Calculations on K₂MgGeO₄ in F4̄3m, No. 216 (cell parameters taken from K₂MgSnO₄) with PBE yield a mean distance to the nearest neighbour of 2.308 Å and a mean distance from the Ge site to its 4 nearest neighbours of 1.810 Å.